* intermetallic Ca3Ni2Ga3(010) surface in No. 12, d_slab = 6.1 Å: hybrid DFT (HSE06) work function Φ 3.5 eV
* ordered Cs0.5Rb0.5CdP in No. 164, Ge dopant on a P site (Ge_P), on 1 of 8 sublattice sites: hybrid DFT (HSE06) (remark: doubtful) net μ_spin per cell 0.000 μ_B, maximum atom-resolved spin moment 0.000 μ_B
* EuCu2Si2 (europium copper silicide) in No. 139: DFT-PBEsol unit cell dimension a 4.024 Å, lattice constant c 9.828 Å, volumetric mass density 6.995 g/cm3, average nearest-neighbour interatomic distance 2.517 Å, minimum interatomic distance 2.372 Å; vs expt.: a = 4.055, c = 9.918 Å (ThCr2Si2 type, powder, 300 K, X-ray diffraction)
* Fe3Co4NiB4 in Cmm2, Mn substituting for Fe (next to 4 B, 8 Co, 1 Fe and 2 Ni), 1 in 9: DFT-PBEsol substitution energy E_sub -0.1 eV